Calculated properties

Compound, Space group, Case, measured, Theory, Result
Ca₃Tl₃SeS₂Cl₃, Cm, +1% [100] uniaxial strain, -, r2SCAN+rVV10, lattice constant a 7.130 Å; lattice constant b 12.19 Å; lattice constant c 8.133 Å; density 4.828 g/cm³; mean distance to the nearest neighbour 2.846 Å; shortest distance from Se to its first shell of neighbours 2.911 Å
ordered Mg₀.₅Zn₀.₅O, Cmmm, "biaxial ε∥ = -0.75%, (001) plane", -, r²SCAN, lattice constant a 7.708 Å; lattice constant b 7.722 Å; lattice constant c 3.294 Å; density 4.123 g/cm³; mean distance to the nearest neighbour 1.943 Å; shortest distance from O to its first shell of neighbours 1.934 Å
chalcopyrite ZnSnSb₂, -, "biaxial ε∥ = +3.6%, (001) plane", "unstrained ZnSnSb2 (chalcopyrite, I-42d): a = 6.273, c = 12.546 Å (298 K), density 5.752 g/cm³ (X-ray)", r²SCAN, lattice constant a 6.539 Å; lattice constant c 12.23 Å; density 5.433 g/cm³; mean distance to the nearest neighbour 2.730 Å; shortest distance from Sn to its first shell of neighbours 2.862 Å; longest distance from Sn to its first shell of neighbours 2.862 Å
RbKMgH₄, I4mm, at 15 GPa, -, r²SCAN, lattice constant a 3.659 Å; lattice constant c 12.38 Å; density 3.063 g/cm³; mean distance to the nearest neighbour 2.016 Å; shortest distance from Rb to its first shell of neighbours 2.439 Å; longest distance from Rb to its first shell of neighbours 2.663 Å
BaSrCa₂P₂O, I4mm, +1% [001] uniaxial strain, -, HSE, lattice constant a 4.592 Å; lattice constant c 16.45 Å; density 3.668 g/cm³; mean distance to the nearest neighbour 2.673 Å; shortest distance from P to its first shell of neighbours 3.099 Å; mean transverse strain -0.173 %
Li₄OBr₂, I4/mmm, +1.5% [110] uniaxial strain, -, HSE, lattice constant a 3.928 Å; lattice constant c 13.71 Å; density 3.195 g/cm³; mean distance to the nearest neighbour 2.153 Å; shortest distance from Li to its first shell of neighbours 1.871 Å; longest distance from Li to its first shell of neighbours 1.964 Å
InGaB₂N₄, I-42m, at 1.5 GPa, -, r²SCAN, lattice constant a 4.078 Å; lattice constant c 8.821 Å; density 5.936 g/cm³; mean distance to the nearest neighbour 1.746 Å; shortest distance from In to its first shell of neighbours 2.062 Å; longest distance from In to its first shell of neighbours 2.062 Å
Mg₂ZnO₃, Immm, at 8 GPa, -, r²SCAN, lattice constant a 2.949 Å; lattice constant b 4.162 Å; lattice constant c 8.837 Å; density 4.960 g/cm³; mean distance to the nearest neighbour 2.066 Å; shortest distance from Zn to its first shell of neighbours 2.081 Å